rock-salt InP, Ni replacing In (Ni_In), 1 out of 16 by hybrid DFT (HSE06) -> substitution energy 0.13 eV
black ZnP2, Br replacing Zn (Br_Zn) (site 1 of 2), 1 out of 16 by BLYP (remark: doubtful: it includes the strain energy of another functional's geometry) -> substitution energy 3.28 eV
Zr2TiNb3N6 (No. 156), B replacing N (B_N) (site 3 of 6), 1 out of 24 by hybrid DFT (HSE06) (remark: doubtful: it includes the strain energy of another functional's geometry) -> substitution energy 2.55 eV
PtNi3Si5 (No. 156), Co replacing Ni (Co_Ni) (next to 1 Pt and 7 Si), 1 out of 12 by hybrid DFT (HSE06) -> substitution energy 0.33 eV